Calculated properties

DFT (r2SCAN) run on TaVWRu (space group P4mm), -4.5% uniaxial strain along [110], other dimensions held finished: mean distance to the nearest neighbour = 2.585 Å, shortest distance from W to its first shell of neighbours = 2.552 Å, longest distance from W to its first shell of neighbours = 3.276 Å
DFT (r2SCAN) run on alpha-silver aluminum oxide, +1.5% biaxial strain in the (10-10) plane, other dimensions held finished: energy relative to the unstrained cell = 6.767 meV/atom, mean in-plane stress, positive in tension = 6.613 GPa
r2SCAN+rVV10 run on BiSb3SeTe5 (space group Cm) finished: formation energy = -0.2 eV/atom
HSE12s run on δ-AuSn, +1% uniaxial strain along [11-20] (remark: doubtful: differences from other cells or methods may come from unequal k-meshes, smearings or other settings; without LO-TO splitting) finished: highest zone-center phonon frequency = 158 cm-1
RPA@r2SCAN run on Ti2GaB3 (space group Imm2) finished: formation energy = -0.5 eV/atom
hybrid DFT (HSE06) run on Nb2TiSiC4 (space group P3m1) finished: formation energy = -0.1 eV/atom
r2SCAN+D3(BJ)-ATM run on BaSrLa4Mg2O10 (space group I422) finished: formation energy = -3.3 eV/atom
DFT-PBEsol run on HfTi2C2 (space group R-3m) finished: density of states within about 0.2 eV of the Fermi level = 0.540 states/eV per atom, shear modulus (Hill average) = 71.28 GPa, Young's modulus (Hill average) = 186.0 GPa, elastic constant C11 = 396.9 GPa, elastic constant C12 = 78.33 GPa, elastic constant C13 = 56.01 GPa
rVV10 run on ordered Sn2Se1.5S1.5 (space group P2/m) finished: formation energy = -0.4 eV/atom
DFT-PBEsol run on Ca4CdAs (space group P4/mmm) finished: density of states within about 0.2 eV of the Fermi level = 0.477 states/eV per atom, shear modulus (Hill average) = 15.13 GPa, Young's modulus (Hill average) = 39.21 GPa, elastic constant C11 = 45.55 GPa, elastic constant C12 = 33.87 GPa, elastic constant C13 = 16.04 GPa
DFT (r2SCAN) run on In4GaP2Sb3 (space group R3m), +2% biaxial strain in the (0001) plane, other dimensions held finished: computed band gap = 0.0 eV
DFT-PBEsol run on ordered Sn0.5Ge0.5O2 (space group Pnc2) (remark: without LO-TO splitting) finished: highest zone-center phonon frequency = 746 cm-1